Computed values

| Compound | Symmetry | Case | Functional | Remark | Result | observed |
|---|---|---|---|---|---|---|
| AuPdZn2 | Fm-3m | (110) surface, 8.8 Å film | r2SCAN | - | work function 4.8 eV | - |
| zinc-blende GaP | F-43m | (110) surface, 3.8 Å film | PBEsol | - | electron affinity 3.8 eV | electron affinity = 3.45 eV (single crystal, (110) face, cleaved surface, approximate preliminary value, photoemission) |
| CdP2Sn | R3m | - | r2SCAN | doubtful: the average over energy may be far from the value at the Fermi level itself, and can even change the other way | density of states within about 0.4 eV of the Fermi level 0.113 states/eV per atom | - |
| BeF6Zn2 | C222 | - | r2SCAN | doubtful | hole mass (harmonic mean over directions) 3.666 m_e | - |
| In4AlGaAs6 | Cm | - | HSE06+D4 | - | calculated band gap 0.9 eV | - |
| Se4Tl3V | I-43m | I_Se, on 1 of 16 sublattice sites | mBJ | - | net spin moment of the cell 1 μB; largest spin moment on one atom 1.028 μB | - |
| Ga3BP3Sb | Pmm2 | N substituting for P (site 3 of 3), 1 in 12 | r2SCAN | - | substitution energy 1.2 eV | - |
| Hf2MoPb2Zr(001) | Immm | t_film = 7.6 Å | r2SCAN+SOC | - | density of states within about 0.2 eV of the Fermi level 0.538 states/eV per atom | - |